## TbFeSi [P4/nmm], compare: mixture
PBEsol results
remark: 4f moments left out
maximum local magnetic moment (PBEsol): 0.00 μB

## Lu₂Te₃ [R-3m]
HSE06+D3 results
atomic volume: 31.0 Å³ per atom